Simulation summary

1. Ti3PtC2 (P63/mmc), neutral Pt-site vacancy, 48-atom host supercell, chemical potentials taken from the elemental phases: r2SCAN energy of formation 2.36 eV